## Sb_Si at the metastable coincidence interface of tetragonal MoSi₂(110) with O-terminated α-quartz SiO₂(0001), one solute atom per 1.59 nm², with SiO₂ strained 4.4% and 4% to fit a 9:7 surface-cell match at 19° rotation
r2SCAN results
remark: this method missed its lab check; an idealized interface, with no sites tried inside the SiO2; the partner has distorted; the clean interface may be only metastable; the host has moments that may be an artifact; the conductor would break within itself first; the fracture surfaces are metastable; the bare oxygen-rich face may have a lower form
free-surface minus interface segregation energy per solute atom (Rice-Wang, negative = embrittling), with the solute on the MoSi₂ fracture surface: -1.62 eV
change in ideal work of separation per unit area on solute segregation, solute remaining on the MoSi₂ surface: -0.16 J m⁻²

## Al at the Ir(111)/Ti(0001) coincidence interface, area per solute 1.02 nm², surface cell ratio 16:13, relative rotation 13.9°, residual Ti strain 2.7% / 2.7%
RPBE results
remark: the same calculation in r2SCAN missed its lab check; an idealized interface, with no sites tried inside the Ti; the interface's composition is only metastable; a lower structure may exist; the conductor would break within itself first
ΔW_sep per solute atom (Rice-Wang), solute on the Ti fracture surface, negative for embrittlement: 1.64 eV